First-principles data

KMg4Sb3 (R-3m, #166) by r²SCAN => mean electron effective mass 0.30 electron masses
La3AuS6 (P-1, #2), (001) plane strained biaxially by -2.4% by HSE => computed smallest direct gap 1.832 eV, energy relative to the unstrained cell 10.07 meV/atom, mean in-plane stress, positive in tension -2.628 GPa
Cd2Mg2SeTe3 (P3m1), +3% shear strain between [1-100] and [11-20] by GGA-PBEsol => energy relative to the unstrained cell 1.141 meV/atom, shear stress 0.381 GPa
In4GaN5 (C2/m) by HSE => density 8.374 g/cm³, mean distance to the nearest neighbour 2.232 Å, lattice constant a 10.70 Å, lattice constant b 3.222 Å, lattice constant c 7.913 Å, β of the conventional cell 119.5 °